Computed values

| Compound | Symmetry | Functional | Remark | Result |
|---|---|---|---|---|
| CuScTeO6 | P42nm | r²SCAN | - | average copper spin moment with its induced spin polarisation included 1.91 Bohr magnetons |
| CuNi2AsO6 | P1 | r2SCAN+U | - | average copper spin moment with its induced spin polarisation included 1 Bohr magnetons |
| CrZrTiO6 | P42nm | r2SCAN+U | - | average chromium spin moment with its induced spin polarisation included 2 Bohr magnetons |
| beta-MnSe | - | r²SCAN | - | average manganese spin moment with its induced spin polarisation included 4.81 Bohr magnetons |
| Be4MnSe5 | I-4 | r²SCAN | - | average manganese spin moment with its induced spin polarisation included 5 Bohr magnetons |
| Mn2TiO6 | C2/m | r2SCAN+U+rVV10 | - | average manganese spin moment with its induced spin polarisation included 3 Bohr magnetons |
| HfMn4Al | F-43m | r²SCAN | - | average manganese spin moment with its induced spin polarisation included 2.45 Bohr magnetons |
| AgPd2AuF8 | P-1 | r2SCAN+rVV10 | - | average silver spin moment with its induced spin polarisation included 1 Bohr magnetons; average gold spin moment with its induced spin polarisation included 1 Bohr magnetons |
| Ra2AgF6 | Cmce | r²SCAN | - | average silver spin moment with its induced spin polarisation included 1 Bohr magnetons |
| MgNiMnF6 | P-31c | r2SCAN+U | - | average nickel spin moment with its induced spin polarisation included 2 Bohr magnetons; average manganese spin moment with its induced spin polarisation included 5 Bohr magnetons |
| VZn2 | I4/mmm | r²SCAN | With all its spins parallel, the crystal lies 141 meV per spin above this order in r2SCAN, which is far less than in the model. So its spins don't follow the model, and none of these values can be relied on | average vanadium spin moment with its induced spin polarisation included 1.66 Bohr magnetons |
| Rh2Pt5 | C2/m | r²SCAN | - | average rhodium spin moment with its induced spin polarisation included 1.02 Bohr magnetons |
| Zn2FeV3O8 | R-3m | r²SCAN | - | average iron spin moment with its induced spin polarisation included 4.67 Bohr magnetons; average vanadium spin moment with its induced spin polarisation included 1.89 Bohr magnetons |
| AgZrF6 | P-1 | r²SCAN | - | average silver spin moment with its induced spin polarisation included 1 Bohr magnetons |
| RuIrF6 | R-3 | r²SCAN | - | average ruthenium spin moment with its induced spin polarisation included 1 Bohr magnetons |
| VInSn4 | P4/mcc | r²SCAN | With all its spins parallel, the crystal lies 100 meV per spin above this order in r2SCAN, which is far less than in the model. So its spins don't follow the model, and none of these values can be relied on | average vanadium spin moment with its induced spin polarisation included 1.65 Bohr magnetons |
| Rb2IrBr5Cl | I4mm | r²SCAN | - | average iridium spin moment with its induced spin polarisation included 1 Bohr magnetons |
| MgMnP2O7 | P-1 | r2SCAN+U | - | average manganese spin moment with its induced spin polarisation included 5 Bohr magnetons |
| La5Re2O12 | C2/m | r²SCAN | With all its spins parallel, the crystal lies 25 meV per spin above this order in r2SCAN, which is far less than in the model. So its spins don't follow the model, and none of these values can be relied on | average rhenium spin moment with its induced spin polarisation included 1.06 Bohr magnetons |
| Ac2ReO6 | P21/c | r²SCAN | - | average rhenium spin moment with its induced spin polarisation included 1 Bohr magnetons |
| ZrVO4 | I41/a | r2SCAN+U | - | average vanadium spin moment with its induced spin polarisation included 1 Bohr magnetons |
| LiEuPd2As2 | P-3m1 | r2SCAN+U | - | average europium spin moment with its induced spin polarisation included 7.07 Bohr magnetons |
| YCoZn2 | Cmcm | r²SCAN | - | average cobalt spin moment with its induced spin polarisation included 1.04 Bohr magnetons |
| C16H6O10V2 | I4122 | r2SCAN+rVV10 | - | average vanadium spin moment with its induced spin polarisation included 1 Bohr magnetons |